Simulation summary

[DFT-PBEsol] monoclinic Ba6Cu3Al2Ga19 (C2), middle dopant pair: density of states within about 0.4 eV of the Fermi level = 0.348 states/eV per atom, interaction energy of the pair (negative for attraction) = 0.006 eV
[DFT-r2SCAN] monoclinic Na2ScSbSe4 (P2/m): bulk modulus = 44 GPa
[DFT-HSE06] Ba2Rh3PdSb4 (P-4m2), neutral Sb-on-Rh antisite (5-fold site), 30-atom cell: density of states within about 0.4 eV of the Fermi level = 0.433 states/eV per atom
[TM] rhombohedral niobium disulfide (R3m): density of states within about 0.2 eV of the Fermi level = 0.657 states/eV per atom